* HNaSb₂Sr₃ [Immm, no. 71]: r²SCAN + SOC valence spin splitting 0.00 meV, valence spin splitting coefficient α 0.00 eV Å, conduction spin splitting 0.00 meV, conduction spin splitting coefficient α 0.00 eV Å
* Mg₂Na₂O₆W [C2/m, no. 12]: r2SCAN meta-GGA distance to the next valence band 0.19 eV